Computed values

BEEF-vdW predicts that the (010) surface of MnFe2Ni3 (Amm2) (5.2 Å film) has a DOS near E_F (about ±0.2 eV) of 1.113 states/eV per atom and a maximum local spin moment of 3.746 Bohr magnetons.

r2SCAN gives As substituting for Ga in chalcopyrite CuGaSe2 (I-42d) (1 in 8) an a-axis lattice constant of 5.632 Å, a lattice parameter c of 11.17 Å, an average distance from the dopant site to its 4 nearest neighbors of 2.604 Å and a volume change per atom of 1.524 %.

HSE06 gives the (100) surface of CoAgCu (C2/m) (11.9 Å film) (remark: doubtful: the cells may be in different spin or electronic states, so their differences needn't come from the stated change) a maximum local spin moment of 2.042 Bohr magnetons.

r2SCAN predicts that the (100) surface of Cs2IrCl4Br2 (I4/mmm) (14.8 Å film) has an E_vac − E_CBM of 6.2 eV.

AM05 predicts that the neutral C interstitial in NiCu11Sn4 (Pmm2, orthorhombic) (32-atom cell) has a DOS near E_F (about ±0.4 eV) of 0.274 states/eV per atom.

HSE06 predicts that the (101) surface plane of Sr2Pd (I4/mcm, tetragonal) (12.7 Å film) (remark: doubtful: it includes the strain energy of another functional's geometry) has a specific surface energy of 0.4 J m⁻².

r2SCAN gives ScGe2TaO8 (I-4m2, tetragonal) an a-axis lattice constant of 6.572 Å and a lattice parameter c of 6.209 Å.

optB88-vdW predicts that the (110) surface plane of MgPtIn (I4mm, tetragonal) (14.7 Å film) has a DOS near E_F (about ±0.2 eV) of 0.355 states/eV per atom.

PBEsol predicts that La3PtCu (C2/m, monoclinic) has a formation energy from the elements of -0.5 eV per atom.

r2SCAN gives a Cd atom occupying an Au lattice site (6-fold site) in YPdAu4 (R3m, rhombohedral) (25% Cd) an a-axis lattice constant of 5.561 Å, a lattice parameter c of 13.18 Å, an average distance from the dopant site to its 6 nearest neighbors of 2.762 Å and a volume change per atom of 1.713 %.

r2SCAN predicts that a slab model of the (001) surface of MoCo2 (about 8 Å thick ({0001} on the underlying hexagonal axes), with Ni for the outermost Co) has a DOS near E_F (about ±0.2 eV) of 1.081 states/eV per atom, a spin polarization near the Fermi level of -14.31 % and a maximum local spin moment of 1.099 Bohr magnetons.

r2SCAN gives Fr2N2Br (C2/m, monoclinic) an a-axis lattice constant of 8.466 Å, a cell length b of 5.038 Å, a lattice parameter c of 9.428 Å, a ρ_calc of 4.970 g/cm^3, an average distance from each atom to its closest neighbor of 2.480 Å and a β (conventional cell) of 113.0 degrees.

HSE06 predicts that the (010) surface of Hf3Zr6N (Cmc21) (8.4 Å film) has a computed energy band gap of 0.0 eV.

PBEsol predicts that the (0001) surface plane of TaNb2Co9 (R-3m, rhombohedral) (18.5 Å film) has an average distance from each atom to its closest neighbor of 2.463 Å, a film thickness (nucleus to nucleus) of 16.42 Å and a shortest interatomic distance of 2.403 Å.

r2SCAN gives the (110) surface plane of MgNbCo2 (P4/mmm, tetragonal) (6.4 Å film) (remark: doubtful) a vacuum work function of 4.3 eV.

vdW-DF predicts that PtIrGeSi3 (Cm) has a computed energy band gap of 0.0 eV.

PBEsol predicts that a Cl atom occupying a Se lattice site (next to 4 Cd) in Cd2HgSe3 (I-4m2, tetragonal) (1 in 15) has a substitution energy of 0.0 eV.

HSE06 predicts that the (11-20) surface plane of AuAg4In (P3m1, trigonal) (5.9 Å film) (remark: doubtful) has a DOS near E_F (about ±0.2 eV) of 0.254 states/eV per atom.

r²SCAN+D3(BJ) gives a neutral S-site vacancy (site 4 of 5) in Hf2TaS5Te (P3m1, trigonal) (36-atom cell) a DOS near E_F (about ±0.4 eV) of 0.422 states/eV per atom.

B3LYP gives β-OsP4 (P-1) a median ħω of optical transitions of 5.748 eV.

rMS-RPBEl gives Ir6Al2B (Fm-3m, cubic) a DOS near E_F (about ±0.2 eV) of 0.561 states/eV per atom.

HSE06 predicts that a Ni atom occupying a B lattice site in w-boron nitride (P63mc, hexagonal) (1 in 36) has an a-axis lattice constant of 2.553 Å, a lattice parameter c of 4.217 Å, an average distance from the dopant site to its 4 nearest neighbors of 1.785 Å and a volume change per atom of 2.078 %.

MS-B86bl predicts that an Ag atom occupying a Rh lattice site in BaRh2In9 (P6/mmm, hexagonal) (1 in 4) has a DOS near E_F (about ±0.4 eV) of 0.369 states/eV per atom.

vdW-DF2 gives neutral antisite Li on the In sublattice in Li2InGaTe4 (I-4, tetragonal) (40-atom cell, from the pure elements) (remark: doubtful: it includes the strain energy of another functional's geometry) a formation energy of 0.3 eV.

r²SCAN50 gives a neutral F-site vacancy (next to 1 Al) in Ag2CoAlF7 (Imma, orthorhombic) (44-atom cell) a computed energy of the lowest unoccupied state relative to the highest occupied state of 3.495 eV, a total spin moment per cell of 11 Bohr magnetons and a maximum local spin moment of 2.787 Bohr magnetons.

BEEF-vdW predicts that a neutral native P interstitial in CsCaP (P4/nmm, tetragonal) (48-atom cell) has a total spin moment per cell of 1 Bohr magnetons and a maximum local spin moment of 0.172 Bohr magnetons.

HSE06 predicts that CoNi3 (Imm2, orthorhombic) (remark: doubtful: it includes the strain energy of another functional's geometry) has a formation energy from the elements of 0.0 eV per atom.

LDA predicts that a Sb atom occupying a S lattice site (site 4 of 4) in Cd4HgS4Se (P1, triclinic) (1 in 16) (remark: doubtful: it includes the strain energy of another functional's geometry) has a substitution energy of 2.1 eV.

r2SCAN gives a Pb atom occupying a Si lattice site (next to 4 Hf and 4 Si) in C49 hafnium disilicide (Cmcm, orthorhombic) (25% Pb) an a-axis lattice constant of 3.847 Å, a cell length b of 14.98 Å, a lattice parameter c of 3.817 Å, an average distance from the dopant site to its 8 nearest neighbors of 2.852 Å and a volume change per atom of 13.26 %.

mBEEF predicts that the (110) surface plane of AgAuSn (F-43m, cubic) (13.6 Å film) has a vacuum work function of 4.6 eV.

HSE06 predicts that the (100) surface plane of SrRhCoSi2 (I-4m2, tetragonal) (8.0 Å film) has a DOS near E_F (about ±0.2 eV) of 0.308 states/eV per atom.

PBEsol predicts that V2Mn3Al (P4/mmm) (remark: without LO-TO splitting) has a top zone-centre optical mode of 349 cm-1.